First-principles data

* SiO2 (amorphous, dried, strained and exposed Si, free OH: 1.4/nm²), C atom (bonded to 3 H and Si; C-Si 1.84 Å) of intact adsorbed SiMe3(OEt), areal coverage of 0.69 per square nanometer: r2SCAN ΔSCF on r2SCAN+rVV10 geometries (remark: not checked against measurements; one small patch, and a learned potential made the glass; the surface is metastable, as it has a lower form) core-level C 1s binding-energy shift (relative to C bonded to 3 H and Si in gaseous SiMe3(OEt), 1.86 Å from its heavy neighbour) 0.18 eV, initial-state part of the C 1s shift (relative to C bonded to 3 H and Si in gaseous SiMe3(OEt), 1.86 Å from its heavy neighbour) 0.96 eV, final-state (screening) part of the C 1s shift (relative to C bonded to 3 H and Si in gaseous SiMe3(OEt), 1.86 Å from its heavy neighbour) -0.78 eV